DFT results

| Formula | Symmetry | Case | Method | Remark | Result |
|---|---|---|---|---|---|
| Ni2Si (dinickel silicide) | - | (100) surface slab, ~8 Å thick, outermost Ni replaced by Pt | r2SCAN | - | DOS near E_F (about ±0.2 eV) 0.350 states/eV per atom |
| ordered ScSe0.5S0.5 | R3m | (11-20) slab, t_film = 10.9 Å | r2SCAN+rVV10 | - | DOS near E_F (about ±0.2 eV) 0.590 states/eV per atom |
| AgCu2Ni | R-3m | (11-20) slab, t_film = 3.9 Å | PBEsol | - | DOS near E_F (about ±0.2 eV) 0.657 states/eV per atom; spin polarization around the Fermi energy -41.04 %; maximum spin magnetic moment on a single atom 0.586 μ_B |
| RuRhAlSi | F-43m | (110) surface, 4.2 Å film | r2SCAN | doubtful | DOS near E_F (about ±0.2 eV) 0.633 states/eV per atom |
| S2Se2SnW | Cm | two-dimensional crystal, number of layers: 1 | r2SCAN+SOC | - | DOS near E_F (about ±0.2 eV) 0.306 states/eV per atom |
| HfSi2 (hafnium disilicide) | P6_222 | (0001) slab, t_film = 11.3 Å | PBEsol | doubtful | DOS near E_F (about ±0.2 eV) 0.389 states/eV per atom |
| WMoCrC3 | P3m1 | (11-20) surface, 8.5 Å film | HSEsol | - | DOS near E_F (about ±0.2 eV) 0.291 states/eV per atom |
| CuNiSr2 | R3m | (11-20) slab, t_film = 6.2 Å | HSE06 | - | DOS near E_F (about ±0.2 eV) 0.686 states/eV per atom |
| Au2Zr | I4/mmm | (100) slab, t_film = 5.3 Å | HSE06 | doubtful | DOS near E_F (about ±0.2 eV) 0.410 states/eV per atom |
| La2AgCu | Pmn21 | (100) surface, 4.7 Å film | r2SCAN+SOC | - | DOS near E_F (about ±0.2 eV) 1.127 states/eV per atom |
| Al3Ni2Ru3Ti2 | C2/m | - | SCAN+rVV10 | - | DOS near E_F (about ±0.2 eV) 0.536 states/eV per atom |
| Pt5Ge | C2/m | (110) surface, 4.5 Å film | PBEsol | - | DOS near E_F (about ±0.2 eV) 1.158 states/eV per atom |